Computed values

## Li2Mg2O3 in R-3m
DD-r²SCANH results
excess of the least direct gap over the band gap by DD-r2SCANH: 0.00 eV

## Si4B4O7N4H2 in C2
DD-r²SCANH results
excess of the least direct gap over the band gap by DD-r2SCANH: 0.55 eV